At the r2SCAN molecular dynamics level, a recoiling O atom in Al2O3 (corundum structure, bonded to 4 Al, 190-atom cell at 0 K, kicked about 3° off the line of one of its bonds, away from that neighbour, 45° from pointing at a bonded neighbour, 60° from the c axis, on a line that passes 1.0 Å from the O atom 4.5 Å ahead) shows a maximum PKA displacement at a recoil energy of 11.9 eV of 1.19 Å, a maximum PKA displacement at a recoil energy of 17.2 eV of 1.53 Å, a maximum PKA displacement at a recoil energy of 20.6 eV of 1.77 Å, a maximum PKA displacement at a recoil energy of 24.8 eV of 2.25 Å, a maximum PKA displacement at a recoil energy of 29.7 eV of 3.25 Å and a maximum PKA displacement at a recoil energy of 32.6 eV of 4.38 Å.
At the r2SCAN molecular dynamics level, a primary C recoil in cubic SiC [F-43m, #216] (bonded to 4 Si, 184-atom cell at 0 K, kicked along [-0.08 -1 -0.75], 33° from pointing at a bonded neighbour, on a line that passes 0.5 Å from the C atom 3.0 Å ahead) shows a maximum PKA displacement at a recoil energy of 29.7 eV of 3.91 Å, a maximum PKA displacement at a recoil energy of 32.6 eV of 4.11 Å and a maximum PKA displacement at a recoil energy of 35.7 eV of 5.48 Å.